First-principles data

When a surface Rh atom (bonded to 9 Rh, and to Cl of the adsorbate; level with the adsorbate-free surface's top heavy atom; one of 4 alike) beside the adsorbed product of the step WCl5 → WCl4* + Cl* on Rh(111) (clean surface) (1.01 nm⁻² coverage) is calculated with PBEsol ΔSCF on r2SCAN+rVV10 geometries (remark: its lab check passed, but had no case like this; the product may have lower forms), the Rh 3d5/2 core-level binding energy relative to E_F (calibrated against one experimental peak) is 306.90 eV and the ΔE_B(Rh 3d5/2) relative to the substrate line is -0.32 eV.